Calculated properties

Compound	Space group	Theory	Calculated band gap [eV]
SnInTe<sub>2</sub>	I4<sub>1</sub>/amd	r2SCAN	0.00
Ca4Si9O19F6	P2	r2SCAN	5.70
BiYO<sub>2</sub>Se	I4mm	HSE06	2.33
Pd<sub>3</sub>YH	Pm-3m	r2SCAN	0.00
Ga4As3SCl	Pmn21	HSE06	1.51
TiMn<sub>2</sub>S<sub>6</sub>	P-3m1	r²SCAN+rVV10	0.15
KHfTiN3	Cmcm	HSE06	2.14
PtK<sub>2</sub>	Fm-3m	r²SCAN+rVV10	1.57
K<sub>2</sub>HgS<sub>2</sub>O<sub>6</sub>	R-3m	r2SCAN	3.32
Tl<sub>8</sub>B<sub>2</sub>Se<sub>6</sub>BrCl	Amm2	r2SCAN	1.60
AcBiRa<sub>2</sub>O<sub>6</sub>	Fm-3m	r²SCAN+rVV10	2.70
ScLaS<sub>3</sub>	Pnma	HSE06	2.78
AlInZnO<sub>4</sub>	R3m	HSE06	3.65
Cd<sub>6</sub>Au<sub>7</sub>Ta<sub>3</sub>	P4/mmm	LDA	0.00
HfPbTl<sub>2</sub>S<sub>4</sub>	C2/c	HSE06	1.36
VRbCs<sub>4</sub>O<sub>4</sub>	I4<sub>1</sub>/a	HSE06	0.00